Q: What does GGA-PBEsol give for vanadium titanium carbide (VTiC) (space group #160)?
A: The density of electronic states g(E) within roughly 0.2 eV on either side of the Fermi level is 0.850 states/eV per atom, the ⟨v<sub>F</sub>⟩ is 2.772 10⁵ m/s, the Hill shear modulus is 46.60 GPa, the E<sub>VRH</sub> is 128.9 GPa, the elastic constant C<sub>11</sub> is 333.8 GPa and the elastic constant C<sub>12</sub> is 120.5 GPa.

Task: estimate the GGA-PBEsol result for the Nb-W-Mo compound NbWMo<sub>2</sub> (space group #225).
Answer: density of electronic states g(E) within roughly 0.2 eV on either side of the Fermi level 0.477 states/eV per atom, ⟨v<sub>F</sub>⟩ 7.301 10⁵ m/s, Hill shear modulus 120.3 GPa, E<sub>VRH</sub> 314.0 GPa, elastic constant C<sub>11</sub> 480.2 GPa and elastic constant C<sub>12</sub> 162.0 GPa

Q: What does WC give for C15 ZrZn<sub>2</sub>?
A: The density of electronic states g(E) within roughly 0.2 eV on either side of the Fermi level is 1.233 states/eV per atom.

Q: What does r²SCAN give for 4H-Au (space group P63/mmc)?
A: The density of electronic states g(E) within roughly 0.2 eV on either side of the Fermi level is 0.277 states/eV per atom, the ⟨v<sub>F</sub>⟩ is 13.97 10⁵ m/s, the Hill shear modulus is 20.46 GPa, the E<sub>VRH</sub> is 58.77 GPa, the elastic constant C<sub>11</sub> is 190.5 GPa and the elastic constant C<sub>12</sub> is 147.4 GPa.
Measurements on Au (Fm-3m) find a shear modulus of 28 GPa (hard). Measurements on Au (fcc, Fm-3m) find a Young's modulus of 79 GPa (293 K, annealed).

Task: estimate the GGA-PBE result for NaNSe<sub>3</sub> (space group #167).
Answer: density of electronic states g(E) within roughly 0.2 eV on either side of the Fermi level 0.729 states/eV per atom

Task: estimate the r²SCAN+D3(BJ) result for CuZnSTe (space group #160).
Answer: density of electronic states g(E) within roughly 0.2 eV on either side of the Fermi level 0.584 states/eV per atom and ⟨v<sub>F</sub>⟩ 4.268 10⁵ m/s

Task: estimate the GGA-PBEsol result for lanthanum silver boride (LaAg<sub>3</sub>B<sub>2</sub>) (space group #191).
Answer: density of electronic states g(E) within roughly 0.2 eV on either side of the Fermi level 0.469 states/eV per atom, Hill shear modulus 55.86 GPa, E<sub>VRH</sub> 146.5 GPa, elastic constant C<sub>11</sub> 193.8 GPa, elastic constant C<sub>12</sub> 89.18 GPa and elastic constant C<sub>13</sub> 106.5 GPa

Task: estimate the r²SCAN result for the Ag-Sn compound AgSn<sub>2</sub> (space group #225) (fixed PtSn<sub>2</sub> cell) (remark: doubtful).
Answer: density of electronic states g(E) within roughly 0.2 eV on either side of the Fermi level 0.435 states/eV per atom and ⟨v<sub>F</sub>⟩ 11.69 10⁵ m/s